cubic CsPbBr3 (Pm-3m) was studied in r²SCAN, where its E − E(Pnma) equals 18.65 meV per atom.

Within PET-OMAD-S (machine-learned potential), ordered In0.375Ga0.5Al0.125As (Pm) is found to have a Debye temperature Θ_D from the average sound velocity of 275.4 K.

MnB4 (Immm) was studied in PBEsol, where its unit cell dimension a equals 2.932 Å, its b-axis lattice constant equals 4.589 Å, its cell parameter along the c axis equals 5.347 Å, its ρ_calc equals 4.532 g cm⁻³, its mean nearest-neighbour distance equals 1.773 Å and its shortest B–X distance (X in the first shell) equals 1.705 Å. When MnB4 (monoclinic) is measured, the density is 4.45 g/cm³ (theoretical density from lattice).

Li5NBr2 (Immm) was studied in PBEsol+D3(BJ) (remark: doubtful), where its hole conductivity effective mass (directional harmonic mean) equals 4.073 m_0.

Within HSE06, ordered Cu2Zn0.5Hg0.5GeSSe3 (Cm) (biaxially strained by -1.5% in the (001) plane) is found to have a calculated direct band gap of 0.873 eV.

ordered Al2Se2Te0.5S0.5 (Pmm2) (+3% biaxial strain parallel to (100), zero out-of-plane strain) was studied in M05-2X, where its calculated energy gap equals 5.40 eV.

Within r²SCAN, BaWAs3 (C2/m) is found to have a formation enthalpy of -0.36 eV per atom.

Mo3PtS7Te (Pm) was studied in r2SCAN+D3(BJ), where its density of states within about 0.4 eV of the Fermi energy equals 0.137 states/eV per atom.